Simulation summary

When BaNi2As2 (C2/m) is calculated with PBE, the shortest Ba–X distance (X in the first shell) is 3.438 angstrom and the longest Ba–X distance (X = first-shell neighbor) is 4.183 angstrom.